At the PBEsol (partly with r²SCAN force constants) + T-matrix level, an Au-for-Si substitution (Au_Si) in 4H-silicon carbide (hexagonal Si position in the 4H lattice, charge q = -1, 2 unpaired e⁻) (remark: not checked against measurements; the defect's scattering is probably a little low; a weak resonance can come from the cell's size; leaves out scattering by the defect's spin or reorientation; from a small supercell, whose images affect the defect strongly; rough, as its distortion may be an artifact of one k-point; the force constants are rough; sensitive to a small gap between the defect's levels) shows a resonant phonon-scattering frequency of 2.3 THz.